Computed values

orthorhombic zinc germanium nitride in Pna2₁; DFT (LDA) (remark: doubtful: it includes the strain energy of another functional's geometry); total energy with respect to the Ima2 structure: -545.0 meV atom⁻¹
Ca2In2O5 in I4/mmm; DFT (LDA); total energy with respect to the Ima2 structure: 481.8 meV atom⁻¹